ωB97M-V//r2SCAN+rVV10 run on F-covered monoclinic ZrO2(-111), 18.0 F atoms/nm², reaction Zr* + F* + H2O(g) → Zr(OH)* + HF(g) at a top Zr atom (originally bonded to 6 F; already out on the surface, 6.4 Å from its lattice site), for a reconstructed variant of the surface, lateral cell area 1.33 nm² (remark: not checked against measurements; includes a rearrangement of the surface; the surface has many rebuilt forms, and lower ones may exist; the surface is metastable, as it has a lower form) finished: reaction energy for uptake of the ligand = 0.21 eV